| Formula | Symmetry | System | Method | Remark | Result |
|---|---|---|---|---|---|
| Nb5Se4 | I4/m | S substituting for Se, 1 in 12 | DFT-LDA | - | density of states within about 0.4 eV of the Fermi level 0.564 states/eV per atom |
| CaCuO2 | Cmcm | Se substituting for O (3-fold site), 1 in 16 | MS-B86bl | - | density of states within about 0.4 eV of the Fermi level 0.194 states/eV per atom |
| PdCu2Se4 | #74 | neutral Se vacancy (next to 2 Cu and 2 Pd), 28-atom cell | rev-vdW-DF2 | - | density of states within about 0.4 eV of the Fermi level 0.598 states/eV per atom |
| GaAlNAs | #17 | neutral Al vacancy, 32-atom cell | DFT (PBEsol) | - | density of states within about 0.4 eV of the Fermi level 0.210 states/eV per atom |
| HfTaS2Se2 | #8 | - | r2SCAN meta-GGA | - | density of states within about 0.4 eV of the Fermi level 0.323 states/eV per atom |
| Rh3Co4 | #160 | - | DFT (PBEsol) | - | density of states within about 0.4 eV of the Fermi level 1.337 states/eV per atom; spin polarisation near the Fermi level -24.97 %; largest spin moment on one atom 1.786 μB |
| Bi2Te3-type In2Te3 | #166 | I substituting for Te (6-fold site), 1 in 21 | r2SCAN+D3(BJ) | doubtful: the cells may differ in a second way, such as a distortion that only some of them made, so their differences needn't come from the stated change | density of states within about 0.4 eV of the Fermi level 0.163 states/eV per atom |
| VPd5 | Cmmm | - | DFT (PBEsol) | - | density of states within about 0.4 eV of the Fermi level 1.070 states/eV per atom; spin polarisation near the Fermi level 18.49 %; largest spin moment on one atom 0.522 μB |
| Ca2Pd3AgAs4 | #115 | - | DFT (PBEsol) | - | density of states within about 0.4 eV of the Fermi level 0.350 states/eV per atom |
| CaPdAgZn | R3m | - | DFT (PBEsol) | - | density of states within about 0.4 eV of the Fermi level 0.398 states/eV per atom |
| B11 TiAu | #129 | Ag substituting for Au, 25% Ag | optB88-vdW | - | density of states within about 0.4 eV of the Fermi level 0.615 states/eV per atom |
| MgRhZn | I4mm | Sn substituting for Zn, 1 in 9 | r2SCAN meta-GGA | - | density of states within about 0.4 eV of the Fermi level 0.289 states/eV per atom |
| Sc6MnGa5 | #71 | Zr substituting for Sc (next to 6 Ga, 2 Mn and 6 Sc), 1 in 12 | DFT (PBEsol) | doubtful: it relaxed to a cell whose proportions differ from the given one's by over 8% | density of states within about 0.4 eV of the Fermi level 0.420 states/eV per atom |
| Au5Cu3 | #123 | Ag substituting for Cu (site 1 of 2), 16.7% Ag | rev-vdW-DF2 | - | density of states within about 0.4 eV of the Fermi level 0.296 states/eV per atom |
| IrNiO4 | #109 | - | LDA (VWN) | - | density of states within about 0.4 eV of the Fermi level 0.682 states/eV per atom; largest spin moment on one atom 0.000 μB |
| La8Ru3Pt2 | #2 | neutral Pt antisite on the La site (next to 2 Pt and 2 Ru), 26-atom cell | r2SCAN+SOC | - | density of states within about 0.4 eV of the Fermi level 0.701 states/eV per atom |